| compound | case | functional | remark | quadrupole coupling C_Q of ⁷¹Ga [MHz] |
|---|---|---|---|---|
| reduced-density amorphous InGaZnO<sub>4</sub> (ρ = 5.53 g cm⁻³) | Ga atom (bonded to 4 O at 1.83 to 1.90 Å) (the higher in coupling of 2 such), defect-free, quenched sample 5 | LAK on r²SCAN geometries | such values missed their lab check; a learned potential made the glass; the sign means little, as η is near 1 | -10.2 |